Computed values

DFT (PBEsol) run on Ga3In2P2As3 in R3m, rhombohedral finished: isotropic shear modulus μ (Hill approximation) = 36.67 GPa, E_VRH = 93.01 GPa, elastic stiffness constant C11 = 120.3 GPa, elastic stiffness constant C12 = 41.50 GPa, elastic stiffness constant C13 = 35.46 GPa, elastic stiffness constant C33 = 136.2 GPa
BEEF-vdW run on Sc4TiVNi6 in C2/m, at 5 GPa finished: density of electronic states g(E) within roughly 0.4 eV on either side of the Fermi level = 0.990 states/eV per atom
PET-MAD-S 1.6 (machine-learned potential) run on Ba2KO6At in R-3, rhombohedral finished: elastic stiffness constant C11 = 96.40 GPa, elastic stiffness constant C12 = 59.19 GPa, elastic stiffness constant C13 = 47.68 GPa, elastic stiffness constant C33 = 103.8 GPa, elastic stiffness constant C44 = 20.09 GPa
r2SCAN meta-GGA run on PtWTaTi in P4mm, tetragonal finished: density of electronic states g(E) within roughly 0.2 eV on either side of the Fermi level = 0.622 states/eV per atom, ⟨vF⟩ = 3.951 10⁵ m/s, direction-averaged ωp = 4.430 eV, basal-plane Drude plasma energy ħω_p = 4.663 eV, free-carrier plasma energy in the c direction = 3.922 eV, ⟨ρλ⟩ (orientational average) = 12.46 10⁻¹⁶ Ω m²
r2SCAN meta-GGA run on InKRb2I2Br2 in P2/m, monoclinic finished: atomic volume = 43 A^3/atom
r2SCAN+D4 run on AlCu2BSe4 in I-4, tetragonal finished: formation enthalpy = -0.5 eV/atom
r2SCAN meta-GGA run on K2Ag2ThS4 in C2/m, +1.6% uniaxial strain along [100] finished: energy relative to the unstrained structure = 1.417 meV per atom, uniaxial tensile stress (negative in compression) = 1.119 GPa
PET-OMat-S (machine-learned potential) run on La2AgPt5Al4 in Cmmm finished: polycrystalline shear wave velocity = 2.348 km/s, ΘD (elastic) = 293.6 K
r2SCAN meta-GGA run on LiRb5O6 in Imm2, orthorhombic (remark: doubtful) finished: hole effective mass mh* harmonically averaged over directions = 4.359 mₑ
r2SCAN meta-GGA run on Rb5CuSb2 in R-3m finished: density = 3.810 g/cm3, mean nearest-neighbor separation = 3.253 Å, unit-cell parameter a = 6.199 Å, c lattice constant = 28.85 Å, avg. 1NN shell distance (Rb site) = 3.958 Å
r2SCAN meta-GGA run on Hf3Te in Pm-3m finished: density = 12.93 g/cm3, mean nearest-neighbor separation = 3.111 Å, unit-cell parameter a = 4.400 Å, mean distance d_avg of the 12 nearest atoms from the Hf site = 3.111 Å
PET-MAD-S 1.6 (machine-learned potential) run on AgLuSrSe3 in C2/m, monoclinic finished: formation enthalpy = -1.7 eV/atom
DFT (PBEsol) run on Ti3Cu3NbTa in P4mm, tetragonal finished: density of electronic states g(E) within roughly 0.2 eV on either side of the Fermi level = 1.009 states/eV per atom, isotropic shear modulus μ (Hill approximation) = 40.88 GPa, E_VRH = 112.7 GPa, elastic stiffness constant C11 = 173.0 GPa, elastic stiffness constant C12 = 140.8 GPa, elastic stiffness constant C13 = 140.3 GPa
r2SCAN+SOC run on YLa2Ga3 in P4/mmm finished: atomic volume = 25 A^3/atom
B3LYP run on ordered Sn0.25Si0.75O2 in Pmmm, orthorhombic, same cell size and shape as GeSi3O8 finished: calculated minimum direct band gap = 6.719 eV
DFT (PBEsol) run on Sm2BaO3 in P-3m1, trigonal finished: frequency of the lowest Γ-point optical mode (negative values denote imaginary frequencies) = 78.18 cm-1